DFT results

[r²SCAN] tetragonal In7PSb6 in I-4m2: lowest optical phonon at the zone centre (negative if imaginary) = 29.39 cm⁻¹, mean lattice thermal conductivity at 300 K = 9.585 W/(m K), lattice thermal conductivity across the c axis at 300 K = 11.01 W/(m K), mean lattice thermal conductivity at 300 K with a single isotope of each element = 9.631 W/(m K)
[AM05] monoclinic AgAu4Hf in C2/m: volume = 17 Å³ per atom
[MACE-MPA-0 (machine-learned potential)] MnCo2Ge in Fm-3m, +1.6% uniaxial strain along [111], other dimensions held (remark: without LO-TO splitting): highest zone-center phonon frequency = 228 cm⁻¹
[HISS+SOC] orthorhombic AlCu4Ti in Cmmm: computed band gap = 0.0 eV